Calculated properties

calcium and tantalum co-doped zinc blende GaN, 8.33 at.% Ca and 4.17 at.% Ta on the cation sublattice (σ = 0, single SQS configuration, Ga42Ca4Ta2N48) was studied in r2SCAN meta-GGA (remark: not checked against measurements), where its lattice constant a equals 4.576 Å.

reduced-density amorphous InGaZnO4 (ρ = 4.75 g cm⁻³) (quenched structure 6, no defects) was studied in LAK ΔSCF on r2SCAN geometries (remark: such values missed their lab check; a learned potential made the glass), where its change in the mean binding-energy difference O 1s less In 3d (relative to crystalline In2O3) equals 0.07 eV, its change in the mean binding-energy difference O 1s less Ga 2p (relative to crystalline β-Ga2O3) equals -0.26 eV and its change in the mean binding-energy difference O 1s less Zn 2p (relative to crystalline ZnO) equals -0.24 eV.